Computed values

Task: estimate the r2SCAN result for a (10-10)-oriented surface of Ca-Ir-Rh-Al compound CaIr2RhAl4 (R-3m) (film thickness 4.9 Å).
Answer: γ_surf 1.70 J m⁻²

Task: estimate the PET-MAD-S 1.6 (machine-learned potential) result for the (100) surface of BeAg2SnTe4 (I-42m) (12.1 Å film).
Answer: γ_surf 0.53 J m⁻²

Q: What does HSE06 give for a (110) film of BaCd (about 9 Å thick, with Ca for the outermost Ba)?
A: The mean density of states in a window of roughly ±0.2 eV centred on EF is 0.616 states/eV per atom.

Q: What does PBEsol give for a neutral Ge vacancy (next to 1 Ge, 2 Rh and 2 Ru) in La2Ru3RhGe4 (P-4m2) (30-atom cell)?
A: The mean density of states in a window of roughly ±0.4 eV centred on EF is 0.596 states/eV per atom.

Q: What does r2SCAN+D3(BJ) give for a nanosheet of hafnium tin platinum selenide HfSnPtSe6 (R3) (N = 3 layers)?
A: The cleavage energy Ecl is 0.34 J m⁻².

Task: estimate the TASK result for a (010)-oriented surface of gold gallium telluride Au2GaTe3 (Cc) (film thickness 13.1 Å).
Answer: mean density of states in a window of roughly ±0.2 eV centred on EF 0.465 states/eV per atom

Task: estimate the r2SCAN result for half-Heusler MgPdSb (F-43m).
Answer: atomic volume 20.8 A^3/atom

Task: estimate the HSE06 result for lanthanum substituting for neptunium in neptunium trihydride (NpH3) (P-3m1) (site fraction 1/12).
Answer: mean density of states in a window of roughly ±0.4 eV centred on EF 0.117 states/eV per atom, spin polarisation near the Fermi level 5.78 %, total spin magnetic moment of the cell 3.745 μ_B and maximum site-projected spin moment 3.002 μ_B

Task: estimate the HSE06 result for Ge substituting for Al (site 4 of 4) in In2GaAl4P7 (Cm) (1 in 8).
Answer: calculated widest band gap in the vicinity of the Fermi level 1.729 eV and calculated E_LUMO − E_HOMO 0.000 eV

Task: estimate the r2SCAN result for the hafnium zirconium niobium nitride Hf3Zr2Nb2N7 (R3m).
Answer: lattice parameter along the a axis 3.190 Å and c-axis length 54.77 Å

Task: estimate the TM result for the Mg-Ag-Al compound Mg3Ag2Al7 (R-3m).
Answer: mean density of states in a window of roughly ±0.4 eV centred on EF 0.346 states/eV per atom

Task: estimate the PBEsol result for a (11-20)-oriented surface of scandium zirconium phosphide ScZrP2 (R-3m) (film thickness 3.7 Å) (remark: doubtful).
Answer: mean density of states in a window of roughly ±0.2 eV centred on EF 0.503 states/eV per atom

Q: What does SevenNet-l3i5 (machine-learned potential) give for the hafnium niobium vanadium nitride Hf2NbVN4 (Cm)?
A: The bulk modulus B0 is 248 GPa.

Q: What does PBEsol give for an Ag2CdSiS3Se(010) slab (Cm) (film thickness 3.9 Å)?
A: The γ_surf is 0.41 J m⁻².

Q: What does r2SCAN give for a (11-20)-oriented surface of gadolinium thallium selenide GdTlSe2 (R-3m) (film thickness 8.3 Å) (remark: doubtful: it includes the strain energy of another functional's geometry)?
A: The γ_surf is 0.60 J m⁻².

Q: What does rev-vdW-DF2 give for a neutral zirconium vacancy in ordered Hf0.5Zr0.5S1.5Te0.5 (P-3m1) (36-atom cell, chemical potentials of the pure elements) (remark: doubtful: it includes the strain energy of another functional's geometry)?
A: The energy of formation is 4.55 eV.

Q: What does HSE06+D3(BJ) give for a sheet of AgSb2F12 (P-1) (1 layer)?
A: The mean density of states in a window of roughly ±0.2 eV centred on EF is 0.259 states/eV per atom.

Q: What does r2SCAN give for an ordered Cs0.4Li0.6At(010) slab (C2/m) (film thickness 9.6 Å)?
A: The calculated smallest direct gap is 3.666 eV.

Task: estimate the r2SCAN result for an Al2BAs3(010) slab (Imm2) (film thickness 11.4 Å).
Answer: γ_surf 1.08 J m⁻²

Task: estimate the r2SCAN result for the barium gold germanide BaAu6Ge (R-3m).
Answer: mean density of states in a window of roughly ±0.2 eV centred on EF 0.320 states/eV per atom

Q: What does PET-OMat-S (machine-learned potential) give for a neutral cobalt vacancy in Nb-Rh-Co compound Nb2RhCo (P4/mmm) (32-atom cell, chemical potentials of the pure elements)?
A: The energy of formation is 1.60 eV.

Task: estimate the HSE06 result for indium substituting for silicon in zinc metasilicate (ZnSiO3) (Pnma) (12.5% In-doped).
Answer: calculated widest band gap in the vicinity of the Fermi level 5.191 eV and calculated E_LUMO − E_HOMO 0.000 eV

Q: What does HSE06 give for a neutral gold vacancy in yttrium iridium gold silicide Y2Ir3AuSi4 (C222) (40-atom simulation cell)?
A: The mean density of states in a window of roughly ±0.4 eV centred on EF is 0.400 states/eV per atom.

Q: What does r2SCAN+rVV10 give for a neutral vanadium antisite on the nickel site (next to 12 Ni) in V-Ni compound VNi7 (Fm-3m) (32-atom simulation cell)?
A: The mean density of states in a window of roughly ±0.4 eV centred on EF is 1.042 states/eV per atom, the spin polarisation near the Fermi level is -36.72 %, the total spin magnetic moment of the cell is 4.47 μ_B and the maximum site-projected spin moment is 0.815 μ_B.